DFT results

formula	space group	case	functional	result
CaV3O8	P21/m	temperature: 300	Boltzmann equation in PET-OMat, on a structure that the potential relaxed and DFT didn't	mean relative phonon linewidth at 300 K (BTE, machine-learning potential) 5.57 %; wave-like tunneling fraction of κ_L at 300 K from the Boltzmann transport equation with a machine learning potential 26.42 %; proportion of heat-carrying phonon scattering due to 4-phonon interactions at 300 K (Peierls-Boltzmann equation, machine-learning force field) 11.7 %; κ-weighted median phonon MFP (MLIP, BTE, 300 K) 4.3 nm
Ni4MgO8	R-3m	temperature: 300	Boltzmann equation in PET-OMat, on a structure that the potential relaxed and DFT didn't	mean relative phonon linewidth at 300 K (BTE, machine-learning potential) 0.82 %; wave-like tunneling fraction of κ_L at 300 K from the Boltzmann transport equation with a machine learning potential 2.03 %; proportion of heat-carrying phonon scattering due to 4-phonon interactions at 300 K (Peierls-Boltzmann equation, machine-learning force field) 2.3 %; κ-weighted median phonon MFP (MLIP, BTE, 300 K) 43.1 nm
InCuBaF7	P2_1/c	temperature: 300	Boltzmann equation in PET-OMat, on a structure that the potential relaxed and DFT didn't	mean relative phonon linewidth at 300 K (BTE, machine-learning potential) 10.28 %
Cu11V6O26	P-1	temperature: 300	Boltzmann equation in PET-OMat, on a structure that the potential relaxed and DFT didn't	mean relative phonon linewidth at 300 K (BTE, machine-learning potential) 4.81 %; wave-like tunneling fraction of κ_L at 300 K from the Boltzmann transport equation with a machine learning potential 39.73 %; proportion of heat-carrying phonon scattering due to 4-phonon interactions at 300 K (Peierls-Boltzmann equation, machine-learning force field) 19.5 %; κ-weighted median phonon MFP (MLIP, BTE, 300 K) 13.7 nm